Compound	Theory	Remark	Result
Ir(111) coating on rhombohedral perovskite-type LaAlO₃(101̄4)	r²SCAN+rVV10	this method failed a lab check: a work of adhesion's change between two substrates	separation work 1.36 J/m2; metal–substrate work of adhesion W_a (not exceeding 2σ_metal) 1.36 J/m2; wetting angle θ 122 °
Mg(101̄0) (P6₃/mmc)/RuO₂(110) (P4₂/mnm) interface	r²SCAN+rVV10	-	ideal work of separation (W_sep) 3.34 J/m2; minimum interfacial distance 1.90 Å; Φ(Mg) − Φ(RuO₂) -1.83 eV
SrAg₅(101̄0) (P6/mmm)/SrGa₄O₇(100) (C2/c) interface	r²SCAN+rVV10	this method failed a lab check: work of separation	ideal work of separation (W_sep) 2.45 J/m2
ZrS₃(001) (P2₁/m)/SnTe(110) (Fm3̄m) interface	r²SCAN+rVV10	-	ideal work of separation (W_sep) 0.29 J/m2; minimum interfacial distance 3.39 Å; interface dipole potential step ΔV 0.29 eV
P63/mmc Cd(0001) on Pm-3m NbO(100)	r²SCAN+rVV10	-	ideal work of separation (W_sep) 1.89 J/m2; minimum interfacial distance 2.88 Å; Φ(Cd) − Φ(NbO) 0.48 eV
I-4 Ni3P(110) on P63/m Ba4Ta2O9(0001)	r²SCAN+rVV10	this method failed a lab check: work of separation	ideal work of separation (W_sep) 0.37 J/m2
NdMg₂(110) (Fd3̄m)/ZrH₂(101) (I4/mmm) interface	r²SCAN+rVV10	-	ideal work of separation (W_sep) 1.74 J/m2; minimum interfacial distance 2.04 Å; Φ(NdMg₂) − Φ(ZrH₂) -0.56 eV
CdSiAs₂(110) (I4̄2d)/ZnGeAs₂(110) (I4̄2d) interface	r²SCAN+rVV10	-	ideal work of adhesion 1.58 J/m2; minimum distance across the interface 2.38 Å; interfacial dipole shift -0.16 eV
Ti(0001) (P6₃/mmc)/ZrCoBi(110) (F4̄3m) interface	r²SCAN+rVV10	this method failed a lab check: work of separation	ideal work of separation (W_sep) 3.47 J/m2
Sn(100) on MgTiO3(0001) (ilmenite structure)	r²SCAN+rVV10	this method failed a lab check: a work of adhesion's change between two substrates	separation work 0.60 J/m2; metal–substrate work of adhesion W_a (not exceeding 2σ_metal) 0.60 J/m2; wetting angle θ 90 °
NbRu(101) (P4/mmm)/AgInTe₂(110) (I4̄2d) interface	r²SCAN+rVV10	this method failed a lab check: work of separation	ideal work of separation (W_sep) 2.20 J/m2
Ca₂SiO₄(100) (Pnma)/GeTe(110) (Fm3̄m) interface	r²SCAN+rVV10	-	ideal work of separation (W_sep) 0.69 J/m2; minimum interfacial distance 1.96 Å; interface dipole potential step ΔV -2.65 eV
CuI(110) (F4̄3m)/InP(110) (F4̄3m) interface	r²SCAN+rVV10	-	ideal work of adhesion 1.08 J/m2; minimum distance across the interface 2.19 Å; interfacial dipole shift -0.07 eV
Ni₃B(011) (Pnma)/ZrO₂(100) (Pca2₁) interface	r²SCAN+rVV10	this method failed a lab check: work of separation	ideal work of separation (W_sep) 1.59 J/m2
HfC(100) (Fm3̄m)/BaZnF₄(010) (Cmc2₁) interface	r²SCAN+rVV10	this method failed a lab check: work of separation	ideal work of separation (W_sep) 0.68 J/m2
YNi₂(111) (Fd3̄m)/BaMg₂Sb₂(0001) (P3̄m1) interface	r²SCAN+rVV10	this method failed a lab check: work of separation	ideal work of separation (W_sep) 2.12 J/m2
LaPt₂(100) (Fd3̄m)/V₃Sb(100) (Pm3̄n) interface	r²SCAN+rVV10	-	ideal work of separation (W_sep) 3.14 J/m2; minimum interfacial distance 2.54 Å; Φ(LaPt₂) − Φ(V₃Sb) -0.09 eV
BaCl₂(001) (Pnma)/Lu₂SiO₅(111̄) (C2/c) interface	r²SCAN+rVV10	-	ideal work of separation (W_sep) 0.82 J/m2; minimum interfacial distance 2.55 Å; interface dipole potential step ΔV 0.02 eV
Ag(111) (Fm3̄m)/As₂O₅(101) (P2₁2₁2₁) interface	r²SCAN+rVV10	this method failed a lab check: work of separation	ideal work of separation (W_sep) 1.04 J/m2
Ca₂ZnN₂(001) (I4/mmm)/BaTiO₃(100) (Amm2) interface	r²SCAN+rVV10	-	ideal work of separation (W_sep) 1.53 J/m2; minimum interfacial distance 1.90 Å; interface dipole potential step ΔV -3.17 eV
CdSnP₂(100) (I4̄2d)/Sr₃Sn₂O₇(100) (Cmcm) interface	r²SCAN+rVV10	-	ideal work of separation (W_sep) 0.49 J/m2; minimum interfacial distance 1.70 Å; interface dipole potential step ΔV 3.34 eV
Cr(110) coating on scheelite-type CaWO₄(001)	r²SCAN+rVV10	this method failed a lab check: a work of adhesion's change between two substrates	separation work 1.54 J/m2; metal–substrate work of adhesion W_a (not exceeding 2σ_metal) 1.54 J/m2; wetting angle θ 121 °
RbIO₃(112̄0) (R3m)/HgCdO₂(100) (C2/m) interface	r²SCAN+rVV10	-	ideal work of separation (W_sep) 0.60 J/m2; minimum interfacial distance 2.40 Å; interface dipole potential step ΔV -0.74 eV
Cu(001) coating on Ti-ended 211 MAX-type Ti₂SC(0001)	r²SCAN+rVV10	-	separation work 4.00 J/m2; metal–substrate work of adhesion W_a (not exceeding 2σ_metal) 4.00 J/m2; wetting angle θ 11 °; interfacial spacing d 2.25 Å
Pm-3m TiRu(100) on Fm-3m NdS(100)	r²SCAN+rVV10	-	ideal work of separation (W_sep) 2.35 J/m2; minimum interfacial distance 2.40 Å; Φ(TiRu) − Φ(NdS) 1.65 eV
Rh(111) on NaCl(001) (rock salt structure)	r²SCAN+rVV10	this method failed a lab check: a work of adhesion's change between two substrates	separation work 0.54 J/m2; metal–substrate work of adhesion W_a (not exceeding 2σ_metal) 0.54 J/m2; wetting angle θ 143 °
GaS(0001) (P6₃/mmc)/RbSmS₂(0001) (R3̄m) interface	r²SCAN+rVV10	-	ideal work of separation (W_sep) 0.18 J/m2; minimum interfacial distance 3.34 Å; interface dipole potential step ΔV 1.90 eV
Hf₃Si₂(100) (P4/mbm)/InN(101̄0) (P6₃mc) interface	r²SCAN+rVV10	this method failed a lab check: work of separation	ideal work of separation (W_sep) 3.37 J/m2
Pd(100) (Fm3̄m)/Ba₃SiO₅(001) (I4/mcm) interface	r²SCAN+rVV10	this method failed a lab check: work of separation	ideal work of separation (W_sep) 1.17 J/m2
CuCl(110) (F4̄3m)/Si(110) (Fd3̄m) interface	r²SCAN+rVV10	-	ideal work of adhesion 1.42 J/m2; minimum distance across the interface 2.20 Å; interfacial dipole shift -0.16 eV
V₂MoO₈(010) (Cmm2)/MoO₃(100) (Pnma) interface	r²SCAN+rVV10	-	ideal work of separation (W_sep) 0.50 J/m2; minimum interfacial distance 2.27 Å; interface dipole potential step ΔV 0.41 eV
P-4m2 InGaAs2(100) [zincblende (110)] on I-42d ZnSnP2(110)	r²SCAN+rVV10	-	ideal work of adhesion 1.71 J/m2; minimum distance across the interface 2.35 Å; interfacial dipole shift -0.02 eV